DFT results

With harmonic transition-state theory on RPBE//rev-vdW-DF2, we obtain for the reaction Rh(MeCp)* → Rh(cyclo[C(CH2)CHCHCHCH])* + H* on Rh(211) precovered with 5.6 O per nm² (1.07 nm² cell) (remark: the search may have missed a lower arrangement of the layer) a log10 of the forward rate constant in s⁻¹ (200 °C) of 3.0, a log10 of the forward rate constant in s⁻¹ (300 °C) of 4.6, a log10 of the forward rate constant in s⁻¹ (400 °C) of 5.8 and a log10 of the backward rate constant in s⁻¹ (300 °C, per site at unit coverages) of 4.7.
Calculations on the surface step [AlH(Me-amd)]_ads → [AlH]_ads + [Me-amd]_ads on the Al/Ru-terminated (110) facet of RuAl (Me-amd: N,N'-dimethylacetamidinate) with harmonic transition-state theory on optB88-vdW//rev-vdW-DF2 (remark: the same calculation in rev-vdW-DF2 missed its lab check on barriers; only an estimate, as no saddle converged) yield a log10 of the forward rate constant in s⁻¹ (200 °C) of -0.2, a log10 of the forward rate constant in s⁻¹ (300 °C) of 1.7, a log10 of the forward rate constant in s⁻¹ (400 °C) of 3.0 and a log10 of the backward rate constant in s⁻¹ (300 °C, per site at unit coverages) of 9.5.
With harmonic transition-state theory on optB88-vdW//rev-vdW-DF2, we obtain for cleavage of fluorine from surface-bound AlFI, with AlI and F both staying adsorbed, on Ni2Al3(10-11) terminated by aluminum (remark: the same calculation in rev-vdW-DF2 missed its lab check on barriers) a log10 of the forward rate constant in s⁻¹ (200 °C) of 8.3, a log10 of the forward rate constant in s⁻¹ (300 °C) of 9.0, a log10 of the forward rate constant in s⁻¹ (400 °C) of 9.5 and a log10 of the backward rate constant in s⁻¹ (300 °C, per site at unit coverages) of 7.2.
Calculations on loss of one H from SiHOC(CF3)(CHC(CF3)(O))* to form SiOC(CF3)(CHC(CF3)(O))* and H* on iridium (100) with harmonic transition-state theory on RPBE//rev-vdW-DF2 (remark: the barrier may be far too high, as the top wasn't joined to the reactant; no saddle, as the path falls straight to the products) yield a log10 of the forward rate constant in s⁻¹ (200 °C) of 6.2, a log10 of the forward rate constant in s⁻¹ (300 °C) of 7.4, a log10 of the forward rate constant in s⁻¹ (400 °C) of 8.3 and a log10 of the backward rate constant in s⁻¹ (300 °C, per site at unit coverages) of 2.1.
With harmonic transition-state theory on rev-vdW-DF2, we obtain for the reaction CoCp(CO)2* → Co(cyclo[CCHCHCHCH])(CO)2* + H* on Si-terminated CoSi2(111) precovered with 6.1 I per nm² (surface cell area 1.49 nm²) (remark: this method missed its lab check on clean surfaces' barriers; the layer rearranges into a higher form than its reference, and a lower one may exist; the search may have missed a lower arrangement of the layer; may be too fast, as any rise to the separated fragments isn't counted) a log10 of the forward rate constant in s⁻¹ (200 °C) of -7.2, a log10 of the forward rate constant in s⁻¹ (300 °C) of -3.9, a log10 of the forward rate constant in s⁻¹ (400 °C) of -1.6 and a log10 of the reaction probability per collision from the gas (300 °C, if the layer doesn't block it) of -16.7.
Calculations on the reaction Ni(iPr-dad)* → Ni(CH3CH(CH2)NCHCHNCH(CH3)CH3)* + H* on Al-terminated NiAl(100) (iPr-dad: 1,4-diisopropyl-1,4-diazabutadiene) with harmonic transition-state theory on rev-vdW-DF2 (remark: this method missed its lab check on barriers) yield a log10 of the forward rate constant in s⁻¹ (200 °C) of 0.9, a log10 of the forward rate constant in s⁻¹ (300 °C) of 3.0, a log10 of the forward rate constant in s⁻¹ (400 °C) of 4.4 and a log10 of the backward rate constant in s⁻¹ (300 °C, per site at unit coverages) of -4.1.
With harmonic transition-state theory on r²SCAN+rVV10//rev-vdW-DF2, we obtain for Al(CH3)2Cl* → Al(CH3)Cl* + CH3* on F-precovered, Al-terminated Al3Ti(110) (15.0 F/nm²) (surface cell area 1.4 nm²) (remark: the same calculation in rev-vdW-DF2 missed its lab check on clean surfaces' barriers; the surface itself rearranges; the layer rearranges into a higher form than its reference, and a lower one may exist; the layer has a lower arrangement that the search missed; the barrier may be too high, as the path starts above the reactants' lowest state; may include a further rebuilding of the surface; may be too fast, as any rise to the separated fragments isn't counted) a log10 of the forward rate constant in s⁻¹ (200 °C) of -2.8, a log10 of the forward rate constant in s⁻¹ (300 °C) of -0.2 and a log10 of the forward rate constant in s⁻¹ (400 °C) of 1.7.
Calculations on the step Hf(CH3)* + H* ⟶ CH4* + Hf* on the mixed Hf/N-terminated HfN(100) slab with harmonic transition-state theory on RPBE//rev-vdW-DF2 (remark: the saddle is only one stage's, and another may be higher; a lower minimum lies just before the saddle; DFT didn't follow the whole path) yield a log10 of the forward rate constant in s⁻¹ (200 °C, per site at unit coverages) of 2.4, a log10 of the forward rate constant in s⁻¹ (300 °C, per site at unit coverages) of 4.5 and a log10 of the forward rate constant in s⁻¹ (400 °C, per site at unit coverages) of 5.9.
Calculations on the breakup of surface-bound CH2C into an adsorbed CHC fragment and one hydrogen adatom on the scandium/silicon-terminated (010) face of ScSi (c the shortest axis, b the longest) with harmonic transition-state theory on optB88-vdW//rev-vdW-DF2 (remark: the same calculation in rev-vdW-DF2 missed its lab check on barriers) yield a log10 of the forward rate constant in s⁻¹ (200 °C) of 4.7, a log10 of the forward rate constant in s⁻¹ (300 °C) of 6.2, a log10 of the forward rate constant in s⁻¹ (400 °C) of 7.2 and a log10 of the backward rate constant in s⁻¹ (300 °C, per site at unit coverages) of 5.7.
With harmonic transition-state theory on RPBE//rev-vdW-DF2, we obtain for the reaction Cu(CH3CH(CH2)CH3)* → Cu* + CH3CH(CH2)CH3* on Al/Cu-terminated θ-CuAl2(101) (remark: a bond is so stretched that an adsorbate may be little more than its pieces; the surface itself rearranges; only an estimate, as no saddle converged) a log10 of the forward rate constant in s⁻¹ (200 °C) of 13.0, a log10 of the forward rate constant in s⁻¹ (300 °C) of 13.1 and a log10 of the forward rate constant in s⁻¹ (400 °C) of 13.1.
Calculations on the reaction MoO2(acac)2* + H* → MoO2(acac)* + Hacac* on Mo(321) precovered with 7.8 H per nm² (1.67 nm² cell, Hacac: acetylacetone (enol), acac: acetylacetonate) with harmonic transition-state theory on r²SCAN+rVV10//rev-vdW-DF2 (remark: the same calculation in rev-vdW-DF2 missed its lab check on clean surfaces' barriers; the barrier may be far too high, as the path may not begin at the reactant's lowest pose; DFT didn't follow the whole path; may be too fast, as any rise to the separated fragments isn't counted) yield a log10 of the forward rate constant in s⁻¹ (200 °C, per site at unit coverages) of -6.8, a log10 of the forward rate constant in s⁻¹ (300 °C, per site at unit coverages) of -3.2 and a log10 of the forward rate constant in s⁻¹ (400 °C, per site at unit coverages) of -0.7.
Calculations on the reaction Ti(CH3)2Cp2* → Ti(CH2)(CH3)Cp2* + H* on Si-terminated C54-TiSi2(111) precovered with 5.5 I per nm² (surface cell area 1.82 nm²) with harmonic transition-state theory on r²SCAN+rVV10//rev-vdW-DF2 (remark: the same calculation in rev-vdW-DF2 missed its lab check on clean surfaces' barriers; the surface itself rearranges; the layer rearranges into a higher form than its reference, and a lower one may exist; may be too fast, as any rise to the separated fragments isn't counted) yield a log10 of the forward rate constant in s⁻¹ (200 °C) of -1.1, a log10 of the forward rate constant in s⁻¹ (300 °C) of 1.2 and a log10 of the forward rate constant in s⁻¹ (400 °C) of 2.7.